First-principles data

cubic KTaO3, (001) plane strained biaxially by -2% | GGA-PBE | density: 7.035 g/cm³ | mean distance to the nearest neighbour: 2.149 Å | shortest distance from Ta to its first shell of neighbours: 1.974 Å | longest distance from Ta to its first shell of neighbours: 2.030 Å | strain normal to the (001) plane: 0.762 %; vs experiment: unstrained KTaO3 (cubic perovskite, Pm-3m): density = 7.012 g/cm³
SbBP2 in P-3m1 | rev-vdW-DF2 | density: 4.596 g/cm³ | mean distance to the nearest neighbour: 2.127 Å | lattice constant a: 3.234 Å | lattice constant c: 15.52 Å | mean distance from the P site to its 3 nearest neighbours: 2.096 Å